Computed values

We ran MS-B86bl on the (010) face of Ga3PtSc2YGe2 (space group Amm2, no. 38) (17.8-Å-thick slab) and found that its electron work function is 3.19 eV. We ran r2SCAN+D3(BJ) on intermetallic Pd8CdGa3 (space group P1, no. 1) and found that its formation enthalpy is -0.55 eV per atom.